{"formula": "monoclinic Ca2Ir2Si", "sg": "C2/c", "case": "compare: elements", "xc": "RPBE", "band gap in RPBE [eV]": 0.00}
{"formula": "monoclinic Y3CoAl3", "sg": "C2/m", "xc": "r2SCAN meta-GGA", "net magnetic moment [μB per atom]": 0.00}
{"formula": "Mg3In", "sg": "P63/mmc", "case": "(20-21) surface", "xc": "DFT-LDA", "surface energy [J/m²]": 0.71}
{"formula": "rhombohedral Zr2B", "sg": "R-3m", "xc": "r2SCAN meta-GGA", "density [g/cm³]": 5.69, "energy above competing phases [meV/atom]": 169, "states at Fermi level [per eV per atom]": 0.54}
{"formula": "tetragonal WRh8", "sg": "I4/mmm", "xc": "r2SCAN meta-GGA", "density [g/cm³]": 13.36, "energy above competing phases [meV/atom]": -15, "cohesive energy [eV/atom]": 5.87, "states at Fermi level [per eV per atom]": 0.96}
{"formula": "monoclinic NaLiV2O6", "sg": "C2/c", "xc": "r2SCAN meta-GGA", "bulk modulus [GPa]": 39}
{"formula": "MAX-phase Ti2GaC (10-10)", "xc": "r2SCAN meta-GGA", "surface energy [J/m²]": 2.01}
{"formula": "Ge2Sb2Se5", "sg": "P-3m1", "xc": "rev-vdW-DF2", "density [g/cm³]": 5.76, "energy above competing phases [meV/atom]": 3, "states at Fermi level [per eV per atom]": 0.00}
{"formula": "tetragonal Zr2Zn (100)", "sg": "I4/mmm", "xc": "r2SCAN meta-GGA", "work function [eV]": 3.58}
{"formula": "rhombohedral Ag3AsSe3 (11-20)", "sg": "R3c", "xc": "r2SCAN meta-GGA", "surface energy [J/m²]": 0.28}
{"formula": "tetragonal PbSc2O2", "sg": "I4/mmm", "xc": "r2SCAN meta-GGA", "volume [Å³ per atom]": 17.5}
{"formula": "monoclinic Mn5C2", "sg": "C2/c", "xc": "PBEsol+DMFT at 600 K with a fixed double counting", "magnetic ions' share of the states at the poorer edge of the gap by DMFT, taken as 0 if there is no gap or a wide band sets it [%]": 0.00}
{"formula": "CaMg2Bi2", "sg": "P-3m1", "xc": "r2SCAN+rVV10", "net magnetic moment [μB per atom]": 0.00}
{"formula": "orthorhombic yttrium orthoborate (310)", "sg": "Cmcm", "xc": "r2SCAN meta-GGA", "surface energy [J/m²]": 0.91}
{"formula": "monoclinic GdZrF7", "sg": "P21", "xc": "HSE06 hybrid DFT", "calculated band gap [eV]": 8.53}
{"formula": "Li3N", "sg": "P6/mmm", "xc": "r2SCAN meta-GGA", "density [g/cm³]": 1.33, "cohesive energy [eV/atom]": 2.83, "experimental value": "density 1.3 g/cm³"}